Relaxed structures from a DFT study of these cases:
- an O vacancy with added 2 H near the interface of amorphous HfO2 on amorphous Al2O3
- an O vacancy near the interface of amorphous HfO2 on amorphous Al2O3

They can include metastable forms and reference structures, such as a clean host or a free molecule. Learned potentials proposed many of the starting structures, and made any amorphous part.

A periodic cell (Al52H2Hf40O157, charge +2), relaxed in r2SCAN:
251
Lattice="11 0 0 0 11 0 0 0 23.3476" pbc="T T T"
Al 3.313 7.154 0.033
O 0.76 4.51 0.154
Hf 0.063 6.547 0.235
Hf 1.2 9.485 0.342
Hf 4.702 2.292 0.442
O 2.435 0.157 0.549
O 9.68 3.087 0.521
O 3.756 5.449 0.553
O 7.12 7.273 0.617
Hf 8.184 1.846 0.83
Hf 4.527 9.987 0.974
Hf 8.095 8.937 1.106
O 1.746 7.594 1.196
O 10.073 8.223 1.162
O 4.428 7.812 1.345
O 8.585 10.976 1.493
O 7.499 4.996 1.582
O 0.979 1.922 1.669
Hf 5.391 5.808 1.818
O 6.317 9.803 1.826
O 4.442 1.14 2.017
O 5.085 3.75 1.952
O 10.223 5.664 2.041
Hf 0.077 3.755 2.127
O 0.913 9.825 2.372
Hf 2.326 0.682 2.729
O 7.117 1.778 2.689
O 3.472 9.922 2.679
O 1.681 4.386 2.989
Hf 2.951 7.981 3.074
Hf 10.738 8.229 3.136
O 8.447 9.021 3.183
Hf 8.45 5.269 3.326
O 3.984 6.28 3.39
Hf 7.359 10.863 3.359
O 9.531 3.471 3.507
O 6.617 6.483 3.475
Hf 5.252 2.606 3.65
O 1.263 7.08 3.71
O 3.436 1.785 4.104
O 9.446 6.959 4.193
O 7.045 3.974 4.312
O 1.194 0.837 4.393
O 8.928 0.516 4.508
Hf 2.543 5.165 4.547
O 4.444 4.194 4.576
Hf 7.484 7.94 4.732
O 6.401 9.751 4.81
Hf 8.347 2.476 4.964
O 3.207 8.462 4.994
O 10.794 9.094 4.964
O 6.397 1.561 5.173
Hf 10.731 0.056 5.44
O 1.826 3.509 5.508
Hf 5.7 5.557 5.469
O 7.757 6.009 5.654
O 5.746 7.553 5.845
Hf 2.561 1.596 6.004
Hf 4.62 9.252 6.05
O 4.109 0.212 6.097
O 10.061 5.09 6.084
O 1.329 6.067 6.082
Hf 10.483 7.177 6.126
O 10.297 2.057 6.17
O 8.601 8.525 6.284
O 3.845 5.659 6.609
O 4.189 2.733 6.806
O 8.122 3.131 6.836
O 1.392 10.989 6.78
Hf 0.635 4.101 6.988
Hf 5.582 1.239 7.184
Hf 8.373 5.062 7.339
O 6.261 4.961 7.369
O 0.847 8.194 7.358
O 9.87 10.633 7.399
O 7.668 0.835 7.581
Hf 7.881 9.846 7.556
Hf 2.5 6.951 7.681
O 5.843 10.1 7.705
O 1.607 2.407 7.831
O 3.677 8.664 7.866
Hf 9.398 1.783 8.028
O 9.555 6.796 7.95
Hf 4.579 4.18 8.172
O 1.717 5.144 8.343
Hf 0.665 9.978 8.327
O 10.009 3.867 8.394
O 3.912 0.815 8.733
O 5.858 2.592 8.736
O 4.11 5.973 9.307
O 0.025 0.796 9.36
O 8.331 9.274 9.353
O 8.087 5.4 9.47
Hf 4.318 9.906 9.45
Hf 2.209 1.647 9.617
O 3.354 3.452 9.722
O 2.141 10.327 9.744
H 7.194 5.177 9.787
O 1.918 7.205 9.836
Hf 9.447 7.489 9.87
O 10.925 8.778 9.916
O 8.948 2.172 9.988
O 5.833 8.468 10.051
Hf 2.261 5.228 10.289
O 5.839 0.054 10.436
Hf 9.568 4.064 10.428
O 0.83 3.793 10.54
Hf 5.374 2.128 10.667
O 5.687 4.132 10.861
Hf 4.753 7.007 10.926
O 10.338 6.013 10.981
O 3.622 8.766 11.138
Hf 7.204 9.687 11.082
Hf 10.234 0.78 11.273
O 3.606 1.463 11.277
Hf 1.536 8.818 11.3
O 8.438 7.976 11.541
O 1.189 1.484 11.649
O 8.291 0.28 11.752
O 3.243 6.002 11.974
O 6.337 6.43 12.039
O 10.14 2.86 12.104
Al 6.845 4.614 12.062
O 10.987 10.09 12.086
Al 0.929 3.232 12.222
O 6.416 2.089 12.57
Al 10.733 6.252 12.722
Al 2.702 1.202 12.773
O 1.096 7.425 12.774
H 9.515 3.001 12.911
Al 7.537 7.368 12.998
O 6.8 9.123 13.009
O 0.672 4.796 13.086
Al 8.052 1.31 13.243
O 2.111 10.454 13.219
O 2.245 2.924 13.384
O 9.088 6.271 13.538
O 9.86 0.818 13.605
Al 2.777 6.618 13.62
O 4.207 0.657 13.685
O 6.691 4.578 13.88
Al 0.336 10.663 13.86
O 3.538 8.213 13.994
Al 5.585 1.614 14.096
O 8.747 2.882 14.098
Al 8.415 4.655 14.186
Al 3.558 10.025 14.284
O 4.424 5.903 14.437
O 6.997 0.546 14.486
Al 1.538 4.107 14.703
Al 6.803 9.783 14.665
O 6.801 7.304 14.758
O 0.867 1.188 14.919
Al 10.271 2.104 14.945
Al 4.913 7.564 15.024
Al 5.422 4.646 15.104
O 1.989 5.848 15.068
O 10.78 9.653 15.197
O 5.225 2.849 15.338
O 10.819 3.836 15.342
O 5.173 9.505 15.302
O 8.188 9.244 15.629
O 3.034 10.778 15.803
O 8.451 5.202 15.887
O 2.394 3.193 16.003
Al 8.186 7.411 15.967
Al 2.204 1.334 16.07
O 9.958 7.12 16.222
O 9.562 1.24 16.287
Al 9.308 10.435 16.379
Al 10.263 5.218 16.492
Al 0.067 8.484 16.503
O 4.306 7.353 16.684
Al 2.312 6.289 16.814
O 5.859 4.915 16.874
Al 4.341 10.323 17.015
Al 5.497 2.423 17.115
O 1.634 7.95 17.144
O 5.298 0.753 17.258
O 7.244 2.867 17.338
Al 7.619 4.668 17.379
O 0.753 5.536 17.358
O 7.346 7.207 17.527
Al 8.481 1.659 17.593
O 10.367 9.732 17.632
O 8.022 10.975 17.652
O 2.508 1.555 17.768
Al 2.561 3.396 17.793
Al 5.593 7.647 17.845
O 3.206 5.189 17.902
O 9.628 4.4 17.983
O 5.531 9.367 18.048
O 2.975 10.082 18.228
O 4.426 3.177 18.404
Al 4.91 4.99 18.46
Al 2.124 8.67 18.696
Al 6.889 10.246 18.748
O 1.194 3.553 18.955
Al 0.189 5.05 19.043
O 9.12 2.075 19.146
O 7.629 5.137 19.097
O 5.324 6.59 19.197
Al 2.7 0.516 19.276
Al 8.008 6.988 19.312
Al 10.706 10.396 19.251
O 9.727 6.907 19.531
O 0.868 0.651 19.565
Al 8.847 3.862 19.619
O 7.65 8.861 19.56
O 0.686 9.002 19.681
O 1.129 6.273 19.969
O 3.073 7.929 19.952
O 6.714 0.449 20.114
Al 1.019 2.322 20.212
O 2.771 2.004 20.305
O 5.378 4.438 20.279
Al 3.999 3.22 20.403
O 9.46 10.8 20.404
Al 0.015 7.573 20.466
Al 8.279 1.298 20.561
O 10.303 4.241 20.562
O 3.793 10.655 20.565
Al 2.7 6.32 20.789
O 7.878 3.073 20.913
Al 5.719 6.093 21.007
O 7.273 6.969 21.049
O 3.002 4.543 21.133
Al 3.987 8.899 21.158
Al 5.298 0.32 21.276
Al 7.253 8.711 21.269
O 5.087 2.255 21.444
O 5.67 9.38 21.579
Al 6.403 3.499 21.672
O 4.326 6.974 21.736
O 0.486 2.414 21.918
O 0.095 8.105 22.181
Al 9.56 10.638 22.15
O 8.492 1.018 22.336
Al 10.385 3.869 22.356
O 1.945 6.35 22.439
O 6.365 5.104 22.455
O 8.417 9.312 22.461
O 9.453 5.548 22.729
O 3.12 8.964 22.799
Al 2.517 4.562 22.909
O 0.097 10.96 22.906
O 5.194 0.401 23.054
O 2.831 2.798 23.24
Al 1.354 1.543 23.279
O 6.64 2.728 23.329
Al 7.783 5.755 23.313

A periodic cell (Al52H2Hf40O157, charge +2), relaxed in r2SCAN:
251
Lattice="11 0 0 0 11 0 0 0 23.3476" pbc="T T T"
Al 3.326 7.141 0.03
O 0.773 4.5 0.152
Hf 0.079 6.538 0.226
Hf 4.706 2.282 0.449
Hf 1.201 9.466 0.36
O 9.69 3.083 0.522
O 3.768 5.433 0.546
O 2.432 0.141 0.558
O 7.167 7.276 0.607
Hf 8.191 1.849 0.841
Hf 4.546 9.975 0.971
Hf 8.133 8.935 1.107
O 1.767 7.566 1.196
O 10.123 8.235 1.163
O 4.449 7.794 1.34
O 8.608 10.979 1.493
O 7.51 4.983 1.576
O 0.981 1.91 1.671
Hf 5.391 5.785 1.825
O 6.342 9.797 1.804
O 4.452 1.128 2.018
O 5.091 3.738 1.958
O 10.253 5.686 2.05
Hf 0.102 3.751 2.133
O 0.952 9.771 2.397
Hf 2.319 0.652 2.732
O 7.121 1.771 2.693
O 3.502 9.91 2.673
O 1.705 4.366 2.994
Hf 2.975 7.971 3.069
Hf 10.77 8.142 3.154
O 8.457 8.999 3.181
Hf 8.454 5.256 3.321
O 4.014 6.274 3.403
Hf 7.37 10.853 3.351
O 9.55 3.471 3.511
O 6.642 6.476 3.474
Hf 5.237 2.586 3.662
O 1.318 7.011 3.724
O 3.412 1.77 4.092
O 9.45 6.924 4.221
O 7.071 3.984 4.317
O 1.171 0.808 4.389
O 8.924 0.507 4.512
O 4.436 4.177 4.566
Hf 2.526 5.18 4.573
Hf 7.481 7.943 4.74
O 6.407 9.761 4.804
Hf 8.358 2.473 4.976
O 3.188 8.482 4.979
O 10.8 9.05 4.954
O 6.391 1.581 5.182
Hf 10.715 0.009 5.439
Hf 5.691 5.571 5.431
O 1.786 3.509 5.513
O 7.745 6.043 5.721
O 5.737 7.572 5.818
Hf 2.526 1.569 5.989
Hf 4.601 9.252 6.049
O 4.091 0.208 6.087
O 10.285 2.037 6.176
O 10.026 5.075 6.184
O 1.257 6.059 6.154
Hf 10.381 7.148 6.196
O 8.602 8.539 6.293
O 3.826 5.729 6.5
O 4.135 2.708 6.754
O 1.378 10.949 6.777
O 8.12 3.117 6.853
Hf 0.648 4.079 7.034
Hf 5.56 1.253 7.184
O 6.171 4.915 7.309
Hf 8.296 5.027 7.401
O 0.748 8.192 7.404
O 9.856 10.633 7.4
O 7.649 0.834 7.591
Hf 7.859 9.854 7.569
Hf 2.449 6.967 7.682
O 5.822 10.095 7.702
O 1.598 2.353 7.84
O 3.638 8.669 7.858
Hf 9.39 1.786 8.043
O 9.433 6.779 8.04
Hf 4.423 4.212 8.064
O 2.102 4.934 8.233
Hf 0.636 9.996 8.347
O 10.042 3.84 8.458
O 3.914 0.816 8.72
O 5.809 2.644 8.686
O 4.211 5.97 9.34
O 10.979 0.813 9.374
O 8.358 9.327 9.367
Hf 4.31 9.919 9.444
O 7.952 5.151 9.519
Hf 2.206 1.628 9.639
O 1.84 7.033 9.678
O 3.463 3.373 9.784
H 7.057 4.853 9.802
O 2.124 10.371 9.752
Hf 9.488 7.548 9.911
O 8.865 2.167 10
O 10.984 8.799 10.003
O 5.832 8.504 10.052
Hf 2.337 5.195 10.279
O 5.837 0.089 10.408
O 0.856 3.838 10.529
Hf 9.537 4.031 10.518
Hf 5.315 2.183 10.597
O 5.751 4.129 10.912
Hf 4.785 7.025 10.925
O 10.252 6.017 11.002
O 3.569 8.739 11.086
Hf 7.195 9.733 11.072
Hf 10.179 0.908 11.28
O 3.61 1.379 11.282
Hf 1.512 8.986 11.425
O 8.425 8.025 11.536
O 1.192 1.497 11.637
O 8.281 0.291 11.773
O 3.255 6.015 11.956
O 10.1 2.834 12.121
Al 6.822 4.659 12.143
O 6.349 6.46 12.073
O 10.934 10.174 12.138
Al 0.853 3.252 12.213
O 6.411 2.107 12.582
Al 10.731 6.298 12.709
O 1.097 7.47 12.748
Al 2.673 1.233 12.761
Al 7.543 7.432 13.001
O 6.783 9.162 13.005
O 0.664 4.846 13.071
Al 8.021 1.326 13.226
O 2.103 10.415 13.169
O 2.218 2.962 13.349
O 9.111 6.412 13.571
Al 2.784 6.625 13.598
O 4.141 0.693 13.726
O 9.79 0.867 13.677
O 6.702 4.623 13.938
Al 0.292 10.695 13.867
O 3.545 8.22 13.972
Al 5.553 1.62 14.075
Al 8.47 4.727 14.072
Al 3.546 10.027 14.279
O 8.52 2.84 14.432
O 4.418 5.913 14.433
O 6.967 0.56 14.493
Al 1.535 4.127 14.665
Al 6.801 9.793 14.673
O 6.791 7.351 14.759
O 0.897 1.19 14.863
Al 10.3 2.102 14.947
Al 4.915 7.577 15.012
Al 5.414 4.667 15.12
O 1.988 5.865 15.051
H 7.938 2.767 15.213
O 10.79 9.674 15.213
O 5.222 2.865 15.324
O 10.794 3.841 15.275
O 5.159 9.523 15.296
O 8.202 9.258 15.622
O 8.477 5.234 15.834
O 2.998 10.743 15.804
Al 8.209 7.409 15.938
Al 2.219 1.33 16.047
O 2.369 3.195 15.979
O 9.982 7.134 16.231
O 9.649 1.244 16.335
Al 9.331 10.438 16.38
Al 10.27 5.236 16.462
Al 0.084 8.494 16.512
O 4.319 7.36 16.676
Al 2.324 6.287 16.801
O 5.883 4.917 16.875
Al 4.348 10.315 16.998
Al 5.514 2.424 17.089
O 1.647 7.944 17.15
O 5.294 0.757 17.222
O 7.3 2.861 17.203
Al 7.659 4.695 17.346
O 0.767 5.515 17.331
O 7.371 7.198 17.512
Al 8.521 1.66 17.601
O 10.373 9.728 17.643
O 8.033 10.988 17.64
O 2.527 1.554 17.745
Al 2.568 3.394 17.771
Al 5.615 7.646 17.83
O 3.227 5.18 17.877
O 9.623 4.406 17.95
O 5.559 9.37 18.029
O 2.996 10.077 18.227
O 4.458 3.174 18.388
Al 4.932 4.988 18.456
Al 2.141 8.667 18.699
Al 6.913 10.244 18.743
O 1.201 3.548 18.938
Al 0.201 5.049 19.025
O 7.632 5.127 19.079
O 9.106 2.098 19.154
O 5.34 6.593 19.185
Al 2.717 0.517 19.262
Al 8.025 6.987 19.298
Al 10.722 10.394 19.257
O 9.746 6.886 19.517
O 0.885 0.654 19.551
Al 8.852 3.878 19.623
O 7.679 8.862 19.553
O 0.7 8.999 19.683
O 1.152 6.269 19.947
O 3.088 7.926 19.954
O 6.726 0.453 20.104
Al 1.037 2.323 20.205
O 2.789 2.007 20.283
O 5.389 4.441 20.275
Al 4.018 3.219 20.395
O 9.475 10.822 20.403
O 10.32 4.243 20.55
Al 0.031 7.561 20.457
Al 8.283 1.31 20.571
O 3.802 10.654 20.562
Al 2.716 6.314 20.785
O 7.895 3.089 20.93
Al 5.734 6.094 21.001
O 7.289 6.966 21.03
O 3.012 4.534 21.124
Al 3.998 8.898 21.161
Al 5.308 0.319 21.27
Al 7.273 8.707 21.265
O 5.104 2.253 21.434
O 5.686 9.376 21.565
Al 6.412 3.5 21.684
O 4.34 6.967 21.733
O 0.495 2.405 21.91
O 0.104 8.085 22.171
Al 9.569 10.647 22.15
O 8.493 1.02 22.341
Al 10.394 3.861 22.353
O 1.959 6.338 22.431
O 6.379 5.109 22.452
O 8.439 9.312 22.452
O 9.467 5.535 22.726
O 3.13 8.953 22.802
Al 2.526 4.548 22.902
O 0.107 10.949 22.909
O 5.19 0.396 23.046
O 2.836 2.782 23.233
Al 1.355 1.528 23.281
O 6.642 2.723 23.334
Al 7.799 5.748 23.314

A periodic cell (Al52H2Hf40O157, charge +4), relaxed in HSE06:
251
Lattice="11 0 0 0 11 0 0 0 23.3476" pbc="T T T"
Al 3.333 7.153 0.01
O 0.77 4.49 0.133
Hf 0.089 6.524 0.216
Hf 1.211 9.449 0.325
Hf 4.712 2.274 0.418
O 9.69 3.082 0.502
O 3.793 5.448 0.533
O 2.451 0.121 0.59
O 7.136 7.238 0.628
Hf 8.193 1.836 0.782
Hf 8.116 8.911 1.046
Hf 4.53 10 0.992
O 10.126 8.227 1.147
O 1.814 7.58 1.176
O 4.425 7.827 1.345
O 7.518 4.976 1.548
O 8.599 10.967 1.46
O 0.966 1.878 1.661
Hf 5.431 5.797 1.761
O 6.349 9.787 1.758
O 5.112 3.74 1.924
O 4.455 1.121 2.01
O 10.244 5.657 2.029
Hf 0.073 3.713 2.078
O 0.998 9.755 2.388
Hf 2.338 0.658 2.731
O 7.139 1.779 2.676
O 3.558 9.909 2.815
O 1.734 4.337 2.85
Hf 2.973 7.98 3.037
Hf 10.761 8.193 3.127
O 8.47 8.996 3.134
Hf 8.48 5.27 3.269
Hf 7.413 10.856 3.266
O 4.042 6.317 3.387
O 9.557 3.487 3.506
O 6.666 6.485 3.457
Hf 5.258 2.597 3.621
O 1.325 7.045 3.609
O 3.423 1.81 4.08
O 9.463 6.95 4.204
O 7.094 4.024 4.309
O 1.199 0.823 4.388
Hf 2.535 5.135 4.39
O 8.92 0.508 4.478
O 4.461 4.202 4.502
Hf 7.487 7.977 4.7
O 6.384 9.79 4.713
O 10.805 9.068 4.947
Hf 8.373 2.483 4.958
O 6.399 1.654 5.21
Hf 5.729 5.599 5.331
O 3.138 8.276 5.256
Hf 10.72 0.046 5.414
O 1.784 3.565 5.472
O 7.778 6.102 5.715
O 5.732 7.611 5.758
O 1.26 6.109 5.885
Hf 2.534 1.66 5.976
Hf 4.692 9.371 5.997
O 4.101 0.289 6.111
O 10.235 2.003 6.101
Hf 10.317 7.232 6.176
O 10.052 5.178 6.266
O 8.578 8.611 6.273
O 3.853 5.701 6.463
O 4.178 2.794 6.741
O 1.375 0.052 6.791
O 8.177 3.179 6.849
Hf 0.751 4.287 7.01
Hf 2.575 7.233 7.033
Hf 5.6 1.372 7.161
O 6.213 5.025 7.262
Hf 8.284 5.087 7.397
O 0.756 8.211 7.359
O 9.872 10.662 7.404
O 7.67 0.881 7.62
Hf 7.891 9.903 7.611
O 5.851 10.166 7.621
O 1.65 2.539 7.817
O 3.662 8.79 7.844
Hf 9.445 1.795 7.994
Hf 4.51 4.323 8.022
O 9.353 6.859 8.062
O 1.866 5.486 8.285
Hf 0.666 10.039 8.343
O 10.195 3.82 8.376
O 5.873 2.839 8.698
O 4.011 1.02 8.772
O 0.018 0.873 9.367
O 8.408 9.403 9.427
Hf 4.312 10.11 9.419
O 4.299 5.93 9.456
O 8.075 5.079 9.627
Hf 2.121 1.745 9.652
O 3.477 3.483 9.681
O 2.148 10.492 9.674
Hf 9.515 7.595 9.911
O 0.098 8.749 9.946
O 8.943 2.223 9.958
H 7.207 4.903 10.013
O 5.774 8.618 10.01
Hf 2.434 5.289 10.215
Hf 9.803 4.035 10.302
O 5.874 0.195 10.406
Hf 5.185 2.21 10.489
O 1.032 3.775 10.471
O 2.331 7.302 10.463
O 10.373 6.009 10.91
Hf 4.478 7.374 10.885
Hf 7.188 9.778 11.094
O 3.512 1.446 11.249
O 3.664 9.243 11.232
Hf 10.155 0.959 11.326
Hf 1.571 9.041 11.445
O 8.332 7.889 11.473
O 5.476 3.872 11.567
O 1.154 1.518 11.697
O 8.262 0.343 11.834
O 10.149 3.017 12.022
O 5.953 6.633 12.133
O 10.938 10.186 12.086
Al 0.927 3.291 12.222
O 3.455 5.776 12.152
H 6.327 2.966 12.546
Al 5.194 5.148 12.747
Al 10.672 6.217 12.665
Al 2.676 1.222 12.793
O 6.458 2.011 12.798
O 0.957 7.493 12.824
Al 7.422 7.309 12.912
O 0.838 4.93 13.019
O 6.845 9.116 12.971
O 2.088 10.4 13.224
O 8.96 6.001 13.307
Al 8.104 1.303 13.407
O 2.255 2.953 13.382
Al 2.439 6.598 13.503
O 9.889 0.882 13.607
O 4.176 0.632 13.682
O 6.588 4.509 13.895
O 3.478 8.056 13.894
Al 0.304 10.697 13.866
Al 8.303 4.551 14.211
Al 5.581 1.441 14.271
O 8.642 2.836 14.266
Al 3.569 9.951 14.259
O 4.566 5.646 14.426
O 7.007 0.404 14.561
Al 1.606 4.082 14.723
O 6.809 7.289 14.703
Al 6.815 9.625 14.665
O 0.906 1.19 14.886
Al 10.265 2.154 14.918
Al 4.862 7.439 14.937
O 2.076 5.811 15.073
O 5.129 9.373 15.172
O 10.767 9.659 15.185
O 10.861 3.866 15.266
Al 5.513 4.457 15.318
O 5.276 2.675 15.525
O 8.195 9.169 15.67
O 3.098 10.758 15.796
O 8.43 5.209 15.867
O 2.426 3.151 16.012
Al 8.197 7.34 15.951
Al 2.217 1.303 16.064
O 9.992 7.078 16.112
O 9.643 1.222 16.286
Al 10.291 5.21 16.446
Al 9.308 10.41 16.383
Al 0.073 8.461 16.47
O 4.291 7.187 16.598
Al 2.373 6.261 16.818
O 5.907 4.865 16.984
O 1.643 7.918 17.13
Al 4.286 10.28 17.082
Al 5.576 2.289 17.305
O 0.778 5.51 17.332
O 7.293 2.843 17.43
Al 7.689 4.682 17.442
O 5.397 0.599 17.503
O 7.355 7.101 17.499
Al 8.578 1.66 17.598
O 10.375 9.683 17.615
O 8.05 10.992 17.634
O 2.576 1.504 17.756
Al 2.591 3.343 17.803
Al 5.589 7.525 17.771
O 9.618 4.404 17.945
O 3.229 5.118 17.915
O 5.496 9.238 17.92
O 2.931 10.045 18.24
O 4.45 3.111 18.465
Al 4.92 4.926 18.524
Al 6.767 10.301 18.615
Al 2.092 8.625 18.704
O 1.191 3.502 18.919
Al 0.223 5.014 19.012
O 9.196 2.06 19.164
O 7.665 5.132 19.162
O 5.318 6.553 19.181
Al 10.698 10.362 19.227
Al 2.683 0.487 19.291
Al 7.996 7.008 19.305
O 0.858 0.628 19.532
O 9.709 6.951 19.523
O 7.559 8.885 19.457
Al 8.864 3.839 19.634
O 0.68 8.985 19.69
O 3.069 7.905 19.95
O 1.126 6.255 19.953
O 6.708 0.432 20.095
Al 0.99 2.291 20.194
O 2.744 1.98 20.31
O 5.367 4.423 20.303
Al 3.976 3.189 20.433
O 9.46 10.762 20.385
Al 8.285 1.258 20.528
O 10.333 4.224 20.542
Al 0.009 7.554 20.461
O 3.798 10.638 20.543
Al 2.7 6.302 20.783
O 7.874 3.029 20.887
Al 5.74 6.1 20.994
O 7.266 7.02 21.032
O 2.993 4.527 21.132
Al 3.992 8.884 21.144
Al 7.249 8.772 21.178
Al 5.302 0.293 21.264
O 5.079 2.241 21.457
Al 6.409 3.488 21.645
O 5.665 9.387 21.566
O 4.335 6.968 21.725
O 0.487 2.385 21.911
Al 9.586 10.624 22.124
O 0.123 8.078 22.179
O 8.521 1.003 22.311
Al 10.413 3.851 22.331
O 6.407 5.101 22.423
O 1.96 6.329 22.437
O 8.423 9.304 22.416
O 9.484 5.539 22.71
O 3.131 8.966 22.787
Al 2.532 4.548 22.906
O 0.126 10.937 22.89
O 5.18 0.383 23.046
O 2.835 2.779 23.242
Al 1.359 1.515 23.272
O 6.647 2.715 23.304
Al 7.814 5.744 23.279
